DFT results

With r2SCAN, we obtain for AlCo2Fe2GaNi2 [P-4m2, no. 115] a magnetization M of 1.34 μ_B/atom.

With r2SCAN+rVV10, we obtain for C4H4N2O10V4Zn [Cmcm, no. 63] a magnetization M of 0.08 μ_B/atom.

Calculations on MnVSbO6 [Pbcn] with r2SCAN+U yield a magnetization M of 0.56 μ_B/atom.

Calculations on CaCo2CuF8 [Cmmm, no. 65] with r2SCAN+U yield a magnetization M of 0.00 μ_B/atom.

Calculations on CdCrO6Pu [P-31c, no. 163] with r2SCAN yield a magnetization M of 0.44 μ_B/atom.

With r2SCAN+rVV10, we obtain for Ag2AsMnSe4 [I-4, no. 82] a magnetization M of 0.50 μ_B/atom.

Calculations on CsKNpS3 [C2/c] with r2SCAN+rVV10 yield a magnetization M of 0.50 μ_B/atom.

Calculations on NaPa2Rb3Te6 [C2/m, no. 12] with r2SCAN+rVV10 yield a magnetization M of 0.00 μ_B/atom.